{"formula": "monoclinic Pt2GeSi2 (010)", "sg": "P2_1/m", "case": "5.4 Å film", "xc": "DFT (PBEsol)", "work function φ [eV]": 4.69}
{"formula": "hexagonal manganese(II) selenide (11-20)", "sg": "P6_3/mmc", "case": "3.8 Å film", "xc": "DFT (r2SCAN)", "remark": "not the ground state", "work function φ [eV]": 5.05}
{"formula": "orthorhombic Al2NiLu (001)", "sg": "Cmcm", "case": "13.5 Å film", "xc": "hybrid DFT (HSE06)", "work function φ [eV]": 4.00}
{"formula": "Zr2PtNi2", "sg": "P4/mbm", "case": "(100) surface, 6.9 Å film", "xc": "DFT (PBEsol)", "work function φ [eV]": 3.64}
{"formula": "orthorhombic InCu2 (001)", "sg": "Cmcm", "case": "4.3 Å film", "xc": "hybrid DFT (HSE06)", "work function φ [eV]": 4.40}
{"formula": "hexagonal GaPd2La (10-10)", "sg": "P6_3/mmc", "case": "11.4 Å film", "xc": "DFT (r2SCAN)", "work function φ [eV]": 3.32}
{"formula": "hexagonal BiSnCs (10-10)", "sg": "P6_3mc", "case": "15.8 Å film", "xc": "PBEsol+D3(BJ)", "work function φ [eV]": 2.92}
{"formula": "monoclinic Ga2LaSr (010)", "sg": "P2_1/m", "case": "6.5 Å film", "xc": "DFT (r2SCAN)", "work function φ [eV]": 2.87}
{"formula": "tetragonal AlAu4 (101)", "sg": "I4/m", "case": "11.6 Å film", "xc": "hybrid DFT (HSE06)", "work function φ [eV]": 4.83}
{"formula": "CoPtNi2", "sg": "I-4m2", "case": "(100) surface, 3.6 Å film", "xc": "DFT (PBEsol)", "work function φ [eV]": 5.20}
{"formula": "WMo2Co2", "sg": "I4mm", "case": "(110) surface, 10.9 Å film", "xc": "hybrid DFT (HSE06)", "work function φ [eV]": 4.95}
{"formula": "hexagonal zirconium(II) oxide (10-10)", "sg": "P-62m", "case": "12.1 Å film", "xc": "DFT (PBEsol)", "work function φ [eV]": 3.60}
{"formula": "monoclinic Al3Ni2Ru3Ti2 (100)", "sg": "C2/m", "case": "11.9 Å film", "xc": "DFT (PBEsol)", "work function φ [eV]": 3.82}
{"formula": "Mn5Co6Si", "sg": "Immm", "case": "(001) surface, 17.8 Å film", "xc": "hybrid DFT (HSE06)", "remark": "doubtful", "work function φ [eV]": 4.13}
{"formula": "cubic zirconium dodecaboride (001)", "sg": "Fm-3m", "case": "3.7 Å film", "xc": "r2SCAN+SOC", "work function φ [eV]": 6.06}
{"formula": "hexagonal AlGa2Zr6 (10-10)", "sg": "P-62m", "case": "13.0 Å film", "xc": "r2SCAN+SOC", "work function φ [eV]": 3.66}
{"formula": "monoclinic Zn9Sc2Ca (100)", "sg": "C2/m", "case": "4.3 Å film", "xc": "DFT (r2SCAN)", "work function φ [eV]": 3.88}
{"formula": "trigonal Pt3GeBi5 (10-10)", "sg": "P31m", "case": "17.1 Å film", "xc": "DFT (PBEsol)", "work function φ [eV]": 4.22}
{"formula": "monoclinic V2Ta3C5 (100)", "sg": "C2/m", "case": "17.7 Å film", "xc": "SOGGA", "work function φ [eV]": 4.21}
{"formula": "rhombohedral Bi2SbTe (11-20)", "sg": "R-3m", "case": "11.5 Å film", "xc": "DFT (PBEsol)", "remark": "doubtful", "work function φ [eV]": 4.30}
{"formula": "monoclinic Ga4Ir2Sc3 (110)", "sg": "C2/m", "case": "7.8 Å film", "xc": "DFT (r2SCAN)", "work function φ [eV]": 4.26}
{"formula": "TiV5", "sg": "Cmmm", "case": "(100) surface, 4.3 Å film", "xc": "optB88-vdW", "work function φ [eV]": 3.94}
{"formula": "tetragonal ZnLaCa (110)", "sg": "I4mm", "case": "12.7 Å film", "xc": "DFT (PBEsol)", "work function φ [eV]": 2.94}
{"formula": "hexagonal AlInSc (11-20)", "sg": "P-6m2", "case": "7.0 Å film", "xc": "DFT (PBEsol)", "work function φ [eV]": 4.21}